1. a-(Sn<sub>0.5</sub>Si<sub>0.3</sub>Ge<sub>0.2</sub>)O<sub>2</sub>: r²SCAN+rVV10 (remark: a learned potential made the glass) electronic contribution to the dielectric constant 3.29, static dielectric constant (electronic + ionic) 9.82
2. amorphous LaAlO3, P on Al's site: HSE06 (remark: this method failed its lab check; a learned potential made the glass) site-to-site spread (1σ) of the (0/-1) transition level above the valence band maximum 0.42 eV, site-to-site spread (1σ) of the (+2/0) transition level above the valence band maximum 0.26 eV